First-principles data

CsZr6O6N3 (#162); r²SCAN; K0 73 GPa
La2PbBi (#63); r²SCAN; K0 51 GPa